1. sinoite (Si₂N₂O), F–Al defect pair (F_O–Al_Si), most favourable atomic arrangement for each defect charge: DFT-HSE06 (remark: not checked against measurements) change in defect formation energy at -1.5% volumetric strain under hydrostatic deformation, charge state 0 84 meV, change in defect formation energy at +1.5% volumetric strain under hydrostatic deformation, charge state 0 -95 meV, change in defect formation energy at -2% biaxial strain in the (001) plane for charge state 0 107 meV, change in defect formation energy at +2% biaxial strain in the (001) plane for charge state 0 -206 meV, strain-induced shift in formation energy for charge state q = 0, uniaxial stress along [100], ε = -1% -2 meV, strain-induced shift in formation energy for charge state q = 0, uniaxial stress along [100], ε = +1% -6 meV
2. monoclinic HfO2 (P21/c), S on O's site next to a vacancy of O, in its lowest form at each charge: DFT-HSE06 (remark: not checked against measurements) E_f(strained) − E_f(unstrained) for q = +2 at EF = E_VBM, hydrostatic ΔV/V0 = -1.5% 156 meV, E_f(strained) − E_f(unstrained) for q = +2 at EF = E_VBM, hydrostatic ΔV/V0 = +1.5% -170 meV, formation energy at -2% (001) biaxial strain relative to the unstrained crystal, charge state +2, Fermi level at the valence band maximum 203 meV, formation energy at +2% (001) biaxial strain relative to the unstrained crystal, charge state +2, Fermi level at the valence band maximum -354 meV, formation energy change ΔE_form at the VBM for defect charge +2 (uniaxial stress ∥ [100], -1% strain) 56 meV, formation energy change ΔE_form at the VBM for defect charge +2 (uniaxial stress ∥ [100], +1% strain) -54 meV
3. 4H-SiC, vanadium-for-Si substitution paired with a S-for-C substitution, most favourable atomic arrangement for each defect charge: DFT-HSE06 (remark: not checked against measurements) change in defect formation energy at -1.5% volumetric strain under hydrostatic deformation, charge state 0 314 meV, change in defect formation energy at +1.5% volumetric strain under hydrostatic deformation, charge state 0 -309 meV, change in defect formation energy at -2% biaxial strain in the (001) plane for charge state 0 1018 meV, change in defect formation energy at +2% biaxial strain in the (001) plane for charge state 0 -1013 meV, ΔE_form (-1% strain, uniaxial stress ∥ [100], q = 0, most stable orientation) 193 meV, ΔE_form (+1% strain, uniaxial stress ∥ [100], q = 0, most stable orientation) -212 meV